First-principles data

amorphous Hf0.5Si0.5O1.22N0.52 on GaN by r2SCAN (remark: a learned potential made the glass) -> density of the insulating layer 6.018 g/cc, electronic contribution to the insulator's dielectric constant 3.731